Compound & Theory & Calculated E$_{gap}$ [eV] \\
\hline
B1 KH & HSEsol & 4.35 \\